1. LaPtAlSi<sub>2</sub> [I4mm], neutral native lanthanum interstitial (La<sub>i</sub>), 45-atom supercell: HSE06 DOS within ~0.4 eV of E<sub>F</sub> 0.297 states/eV per atom
2. Nb2W5C7 [P-6m2], N substituting for C (site 2 of 4), 14.3% N: HSE12s DOS within ~0.4 eV of E<sub>F</sub> 0.230 states/eV per atom
3. Ta<sub>4</sub>NbGe [Amm2]: PBEsol DOS within ~0.4 eV of E<sub>F</sub> 0.795 states/eV per atom, mixing energy relative to Nb<sub>5</sub>Ge and Ta<sub>5</sub>Ge in the Cmmm structure 1.217 meV atom⁻¹
4. Ba<sub>2</sub>Au<sub>4</sub>In<sub>3</sub>Sb [C222], cadmium replacing indium (Cd<sub>In</sub>) (5-fold site), 1-in-9 replacement: r²SCAN DOS within ~0.4 eV of E<sub>F</sub> 0.480 states/eV per atom
5. Sc<sub>5</sub>Ge<sub>3</sub> [P6<sub>3</sub>/mcm], niobium replacing scandium (Nb<sub>Sc</sub>) (8-fold site), x_Nb = 10%: PBEsol DOS within ~0.4 eV of E<sub>F</sub> 0.734 states/eV per atom
6. Sr<sub>2</sub>ZnGeN [P-1]: vdW-DF-C09 DOS within ~0.4 eV of E<sub>F</sub> 0.545 states/eV per atom
7. Co2Ni3Si10 [I4/mmm], Al substituting for Si (site 3 of 3), 5% Al: AM05 (remark: doubtful) DOS within ~0.4 eV of E<sub>F</sub> 0.213 states/eV per atom
8. Mg<sub>6</sub>RhAg [C2/m], indium replacing magnesium (In<sub>Mg</sub>) (13-fold site), 1-in-24 replacement: LDA DOS within ~0.4 eV of E<sub>F</sub> 0.323 states/eV per atom
9. Hf3Ni7 [P-1]: AM05 DOS within ~0.4 eV of E<sub>F</sub> 0.685 states/eV per atom
10. CrFePd<sub>6</sub> [P4/mmm]: PBEsol DOS within ~0.4 eV of E<sub>F</sub> 1.172 states/eV per atom, spin polarization near E<sub>F</sub> 21.61 %, max. atomic spin moment m<sub>s</sub> 3.278 μB
11. CaAuAl [P31m], neutral gold antisite on the calcium site (Au<sub>Ca</sub>), 27-atom supercell: r²SCAN DOS within ~0.4 eV of E<sub>F</sub> 0.472 states/eV per atom
12. BaZn<sub>3</sub>Ga [I4mm], neutral barium vacancy defect (Vac<sub>Ba</sub>), 25-atom supercell: PBEsol DOS within ~0.4 eV of E<sub>F</sub> 0.525 states/eV per atom
13. Mg3TiCoRh3 [I212121]: PBEsol DOS within ~0.4 eV of E<sub>F</sub> 0.613 states/eV per atom, mixing energy relative to Mg<sub>3</sub>TiRh<sub>4</sub> and Mg<sub>3</sub>TiCo<sub>4</sub> in the P4/mmm structure 5.003 meV atom⁻¹
14. Ta<sub>2</sub>Al [I4<sub>1</sub>/amd]: r2SCAN+SOC DOS within ~0.4 eV of E<sub>F</sub> 0.492 states/eV per atom
15. HfTa<sub>5</sub>Ag<sub>2</sub> [P-4m2]: BEEF-vdW DOS within ~0.4 eV of E<sub>F</sub> 1.015 states/eV per atom
16. RbTcF<sub>6</sub> [R-3m]: LDA (remark: doubtful: the average over energy may be far from the value at the Fermi level itself, and can even change the other way) DOS within ~0.4 eV of E<sub>F</sub> 1.033 states/eV per atom
17. Co<sub>3</sub>Si [P6<sub>3</sub>/mmc], arsenic replacing silicon (As<sub>Si</sub>), 1-in-6 replacement: PBEsol DOS within ~0.4 eV of E<sub>F</sub> 1.336 states/eV per atom
18. CaPt<sub>6</sub>B<sub>2</sub> [P-31m]: r²SCAN DOS within ~0.4 eV of E<sub>F</sub> 0.277 states/eV per atom
19. tantalum disulfide [R-3m]: rVV10 DOS within ~0.4 eV of E<sub>F</sub> 0.472 states/eV per atom, Voigt–Reuss–Hill shear modulus 22.80 GPa, modulus of elasticity (Hill average) 58.83 GPa, elastic stiffness coefficient c<sub>11</sub> 151.7 GPa, elastic stiffness coefficient c<sub>12</sub> 36.52 GPa, elastic stiffness coefficient c<sub>13</sub> 13.21 GPa
20. MgTi<sub>2</sub>Pt<sub>2</sub>CuZn<sub>2</sub> [P-4m2], neutral platinum vacancy defect (Vac<sub>Pt</sub>) (8-fold site), 32-atom supercell: PBEsol DOS within ~0.4 eV of E<sub>F</sub> 0.590 states/eV per atom
21. Cu<sub>2</sub>Al<sub>3</sub> [P-3m1], cadmium replacing aluminum (Cd<sub>Al</sub>) (11-fold site), 1-in-18 replacement: r²SCAN DOS within ~0.4 eV of E<sub>F</sub> 0.238 states/eV per atom
22. Ru<sub>2</sub>PtGa<sub>3</sub> [P4/mmm], neutral gallium antisite on the ruthenium site (Ga<sub>Ru</sub>), 24-atom supercell: HSE06 DOS within ~0.4 eV of E<sub>F</sub> 0.207 states/eV per atom
23. MgIn<sub>8</sub>Bi<sub>6</sub> [R-3], neutral indium vacancy defect (Vac<sub>In</sub>) (11-fold site), 30-atom supercell: r²SCAN DOS within ~0.4 eV of E<sub>F</sub> 0.355 states/eV per atom
24. TaWMoSe6 [Cm], neutral Se vacancy (site 4 of 6), 27-atom cell: HSE12 DOS within ~0.4 eV of E<sub>F</sub> 0.217 states/eV per atom